DFT results

compound & space group & system & method & elastic stiffness coefficient c$_{33}$ [GPa] & elastic stiffness coefficient c$_{44}$ [GPa] & Poisson's ratio (Hill) & polycrystalline longitudinal sound velocity [km s⁻¹] & v$_t$ (polycrystal) [km s⁻¹] & elastic-constant Debye temperature T$_D$ [K] \\
\hline
LaSc$_2$ZnN & P4/mmm, No. 123 & - & DFT-HSE06 & 189.8 & 50.43 & 0.245 & 5.622 & 3.265 & 396.0 \\
TiNbInC & P-3m1, No. 164 & at the lattice parameters of HfNbInC & DFT-r2SCAN & 197.7 & 78.21 & 0.174 & 5.688 & 3.574 & 458.6 \\